Simulation summary

When monoclinic Ag2HfS2Se (space group C2/m, monoclinic) is calculated with PET-OMAD-S (machine-learned potential), the formation energy per atom is -0.73 eV/atom. We ran r²SCAN+D3(BJ)-ATM on tetragonal K2CdGeO4 (space group I-4, tetragonal) and found that its formation energy per atom is -1.79 eV/atom. We ran OFR2 on Ti3SnC (space group P4/mbm) (remark: doubtful: it includes the strain energy of another functional's geometry) and found that its formation energy per atom is -0.66 eV/atom. We ran HSE06 hybrid DFT on orthorhombic ScInZnSe3 (space group Cmcm, orthorhombic) and found that its formation energy per atom is -1.15 eV/atom. We ran SCAN on triclinic CsPbSe3 (space group P-1, triclinic) (remark: doubtful: it includes the strain energy of another functional's geometry) and found that its formation energy per atom is -0.63 eV/atom. When monoclinic Ta2SnTe6 (space group C2/m, monoclinic) is calculated with DFT-LDA, the formation energy per atom is -0.24 eV/atom. When tetragonal LaAu4 (space group I4/mmm, tetragonal) is calculated with TM (remark: doubtful: it includes the strain energy of another functional's geometry), the formation energy per atom is -0.48 eV/atom. We ran HSE06 hybrid DFT on tetragonal Au4Ag3Al (space group P4/mmm, tetragonal) (remark: doubtful: it includes the strain energy of another functional's geometry) and found that its formation energy per atom is -0.15 eV/atom.